Computed values

1. Y₂Cr₃O₁₂ (space group #155): r2SCAN+U mass density 2.61 g/cc